Computed values

PET-OMAD-S (machine-learned potential) predicts that AgNbWAl9 (Fmm2) has an average volume per atom of 15.7 Å3/atom.
DFT-PBEsol predicts that tetragonal AlTi2W (P4/mmm) has a lowest zone-center optical phonon frequency (negative if imaginary) of 189.1 1/cm.
SevenNet-l3i5 (machine-learned potential) gives cubic HfMgPtZn (F-43m) (under 5 GPa pressure) an average volume per atom of 16.6 Å3/atom.
WC predicts that cubic gold (Im-3m) has a mean density of states in a window of roughly ±0.4 eV centred on EF of 0.286 states/eV per atom.
DFT-PBEsol gives monoclinic AsFMgO4Sr (C2/c) a lowest zone-center optical phonon frequency (negative if imaginary) of 49.38 1/cm, a mean high-frequency relative permittivity of 2.984 and a direction-averaged n(0) of 1.728.
DFT-PBEsol gives rhombohedral Cl6Li2Re (R-3) a largest atomic spin magnetic moment of 2.493 μB.
HSE06+D3(BJ) gives hexagonal aluminium monoselenide (P6_3/mmc) a mean density of states in a window of roughly ±0.2 eV centred on EF of 0.261 states/eV per atom and an average band velocity magnitude at EF of 9.553 10⁵ m/s.
rVV10 gives tetragonal At2Mg (P4_2/nmc) a me* of 0.17 m_e.